Calculated properties

Formula  Space group  Functional  Result
tetragonal K-Sm-Sn compound KSmSn  P4/nmm  r²SCAN  mass per unit volume 4.09 g/cm^3; energy relative to the most stable decomposition products 118 meV/atom
IrTeI  P3m1  r2SCAN+rVV10  mass per unit volume 8.87 g/cm^3; E$_{coh}$ 4.05 eV atom⁻¹
tetragonal rubidium thallium sulfide RbTl$_{3}$S$_{4}$  P4/mcc  r2SCAN+rVV10  mass per unit volume 6.45 g/cm^3; energy relative to the most stable decomposition products 3 meV/atom; E$_{coh}$ 3.09 eV atom⁻¹
LiMgIrO4  Imma  r²SCAN  mass per unit volume 6.22 g/cm^3; energy relative to the most stable decomposition products 22 meV/atom; E$_{coh}$ 4.86 eV atom⁻¹
orthorhombic rhenium boride ReB  Pmma  PBE  mass per unit volume 15.18 g/cm^3; energy relative to the most stable decomposition products 345 meV/atom; E$_{coh}$ 7.04 eV atom⁻¹; electronic DOS g(E$_{F}$) 0.46 per eV per atom
tetragonal Ti$_{2}$SiO$_{5}$  I4$_{1}$/amd  r2SCAN+U  mass per unit volume 3.60 g/cm^3; energy relative to the most stable decomposition products -26 meV/atom
orthorhombic potassium copper manganese selenide KCuMnSe$_{2}$  Cccm  r2SCAN+rVV10  mass per unit volume 4.71 g/cm^3; energy relative to the most stable decomposition products 8 meV/atom; E$_{coh}$ 3.72 eV atom⁻¹
LaHCl  R-3m  rev-vdW-DF2  mass per unit volume 4.39 g/cm^3; energy relative to the most stable decomposition products -20 meV/atom; electronic DOS g(E$_{F}$) 0.19 per eV per atom